DFT results

According to HSE06 (partly with r²SCAN force constants) + T-matrix and Boltzmann transport, Ge_C in 4H-SiC [P6_3mc, no. 186] (4H, C h-site, charge state 0, defect density 1e20 cm-3, isotropic average) (remark: the same calculation in r2SCAN missed its lab check) has a reduction of the lattice thermal conductivity at 300 K of 60 % and an added thermal resistivity at 300 K of 3.1 m K/kW.